First-principles data

InGaZnO4 (amorphous, low density, 5.24 g/cm³), Zn atom (bonded to 3 O and 1 H; to 4 O without the defect; 1.75 Å from the defect) at interstitial H (charge -1; as H on metal; nearest metals Zn at 1.7 Å, Zn at 1.8 Å, Zn at 2.9 Å, In at 3.0 Å and Ga at 3.6 Å) / LAK on r2SCAN geometries (remark: such values missed their lab check; a learned potential made the glass; usually not the lowest form at this charge; includes a lasting rearrangement of the glass) / ⁶⁷Zn C_Q 21.1 MHz